Computed values

Calculations on NaMgAs in F-43m with AM05 yield a theoretical band gap of 0.89 eV.

Calculations on AgCuSc2Se4 in I-42m, #121 (uniaxially strained by +1.5% along [001]) with HISS+SOC yield a theoretical band gap of 2.64 eV.

With HSEsol, we obtain for NaLaAuP in F-43m, #216 a theoretical band gap of 0.58 eV.

Calculations on VMoN in P4/nmm (on the lattice of NbMoN) with HISS yield a theoretical band gap of 0.00 eV.

With TPSS, we obtain for tungsten mononitride (WN) in Pnma, #62 a theoretical band gap of 0.00 eV.

Calculations on Y2HfZrSb2 in Immm, #71 with HSE06 yield a theoretical band gap of 0.00 eV.

Calculations on Mg2ZnO3 in I4/mmm, #139 with PBE0 yield a theoretical band gap of 4.99 eV.

Calculations on Ti2PtNiGe2 in R3m, #160 (uniaxially strained by +2% along [0001]) with HSE06 yield a theoretical band gap of 1.04 eV.

With HSE06, we obtain for Ag2TiS3 in Cc, #9 a theoretical band gap of 2.07 eV.

Calculations on ZrV3N4 in I4/mmm, #139 with PBEsol yield a theoretical band gap of 0.00 eV.

Calculations on Mg2GaBiO6 in R3 (-3% biaxial strain in the (10-10) plane) with QSGW yield a theoretical band gap of 4.10 eV.

Calculations on PdGeTe4 in P2/m, #10 with r2SCAN yield a theoretical band gap of 0.00 eV.

Calculations on Mg2SnO4 in Cmc21 (at 5 GPa) with PBEsol+D3(BJ) yield a theoretical band gap of 2.58 eV.

Calculations on Na4H4TeSSe2 in Cm with HSE06 yield a theoretical band gap of 3.52 eV.

Calculations on Na2HfI6 in R-3, #148 with DD-r2SCANH yield a theoretical band gap of 4.03 eV.

Calculations on BaAgP in P-6m2, #187 (uniaxially strained by -3% along [0001]) with WC+SOC yield a theoretical band gap of 0.00 eV.